inverse trirutile Cr2WO6 [P42/mnm], temperature: 300, grain: 50, mass of: W, mass: 52.0; Boltzmann equation in r2SCAN+U, with W's mass set to 52 (remark: without scattering by spins); r2SCAN+U phonon thermal conductivity in the b direction at 300 K from the Boltzmann transport equation with one element's atomic mass changed 33.48 W/m·K; r²SCAN+U Boltzmann transport lattice thermal conductivity κ_lat along c at 300 K with one element assigned a different mass 39.28 W/m·K; κ_l,avg (grain size 50 nm, T = 300 K, BTE/r2SCAN+U, mass of one species changed) 14.77 W/m·K
Cu2NiSiO5 [C2/m, monoclinic], temperature: 300, mass of: Ni, mass: 300.0; Boltzmann equation in r2SCAN+U, with Ni's mass set to 300 (remark: without scattering by spins); r2SCAN+U phonon thermal conductivity in the b direction at 300 K from the Boltzmann transport equation with one element's atomic mass changed 5.71 W/m·K; r²SCAN+U Boltzmann transport lattice thermal conductivity κ_lat along c at 300 K with one element assigned a different mass 6.75 W/m·K
BaMn2(PO4)2 [R-3, rhombohedral], temperature: 300, mass of: Ba, mass: 40.0; Boltzmann equation in r2SCAN+U, with Ba's mass set to 40 (remark: without scattering by spins); r2SCAN+U phonon thermal conductivity in the b direction at 300 K from the Boltzmann transport equation with one element's atomic mass changed 3.60 W/m·K; r²SCAN+U Boltzmann transport lattice thermal conductivity κ_lat along c at 300 K with one element assigned a different mass 1.73 W/m·K